Simulation summary

At the transition-state theory on r2SCAN+rVV10 (no better than guessing on published processes) level, the initial uptake of MoOCl4 after the inhibitor acetylacetone (enol) (100 Pa; a full layer wherever it stays) on bare W(110) versus amorphous SiO2 with 4.1 OH per nm² (precursor at 10 Pa) (remark: this method missed its lab check on sticking probabilities; first steps on ideal surfaces, not a film's selectivity; one patch of a glass that a learned potential made; the limits are for a further step that takes 1 s or no time; the slab has a lower form; this approach missed its lab check on selectivity; uptake on W(110) is rough) shows a lower bound on the orders of magnitude by which uptake is faster on W(110) than on SiO<sub>2</sub> at 250 °C of -2.8, a lower bound on the orders of magnitude by which uptake is faster on W(110) than on SiO<sub>2</sub> at 400 °C of -5.4, a lower bound on the orders of magnitude by which uptake is faster on W(110) than on SiO<sub>2</sub> at 550 °C of -6.8, an upper limit of the common logarithm of the uptake rate on W(110) divided by that on SiO<sub>2</sub>, 250 °C of 1.2, an upper limit of the common logarithm of the uptake rate on W(110) divided by that on SiO<sub>2</sub>, 400 °C of 1.8 and an upper limit of the common logarithm of the uptake rate on W(110) divided by that on SiO<sub>2</sub>, 550 °C of 2.3.